Computed values

PBE run on InBi (space group P4/nmm) finished: cell parameter a = 4.949 Å, c-axis length = 5.084 Å, density = 8.638 g/cc, ⟨d_NN⟩ = 3.147 Å, smallest interatomic separation = 3.147 Å; vs expt.: a = 5, c = 4.77 Å (PH4I type (B10))
r2SCAN run on ordered Ba0.5Sr1.5S3 (space group Imm2, No. 44) finished: mean atomic volume = 26.4 Å^3/atom
HSE06@PBE run on ordered Sn0.25Si0.75O2 (space group P2/m, No. 10) finished: computed widest band gap in the vicinity of the Fermi level = 4.647 eV, computed energy gap between occupied and unoccupied states = 4.647 eV
PBEsol run on CdPbSSe(11-20) surface (space group R3m, No. 160), 6.1 Å film finished: ⟨d_NN⟩ = 2.602 Å, distance between the top and bottom atomic planes of the slab = 4.867 Å, smallest interatomic separation = 2.487 Å
HSE03 run on InN4ScY2(010) surface (space group C2/m, No. 12), 8.4 Å film finished: computed minimum direct band gap = 1.091 eV
LDA run on ordered Sc0.25In0.75N (space group P-43m, No. 215), O on the N site, 1 in 16 finished: computed widest band gap in the vicinity of the Fermi level = 0.973 eV, computed energy gap between occupied and unoccupied states = 0.000 eV
PBE run on ordered Ge0.8Si0.2(001) surface (space group C2/m, No. 12), 16.5 Å film, hydrogen-capped finished: surface formation energy with respect to the bulk and H2 molecules = 0.532 J m⁻²
LDA run on PTi2 (space group P-62m, No. 189), neutral P-site vacancy (site 2 of 2), 27-atom cell (remark: doubtful) finished: N(E) within ~0.4 eV of E_F = 0.725 states/eV per atom
HSE06 run on LiNaNb2O6 (space group R3, No. 146) (remark: doubtful: it includes the strain energy of another functional's geometry) finished: ΔH_mix relative to LiNbO3 (R3c) and NaNbO3 (R3c) = 16.01 meV/atom
MACE-MPA-0 (machine-learned potential) run on RbC8 (space group P6/mmm) finished: formation energy = -0.16 eV/atom; vs expt.: RbC8 (Fddd): formation enthalpy -11.6 kcal/mol (298 K)
PBE run on MoCoSi (space group F-43m), (110) surface, 9.8 Å film finished: surface energy = 1.84 J m⁻²
LDA run on Sn2Si4C5Ge (space group Pm), In substituting for Sn (4-fold site), 1 in 4 finished: N(E) within ~0.4 eV of E_F = 0.103 states/eV per atom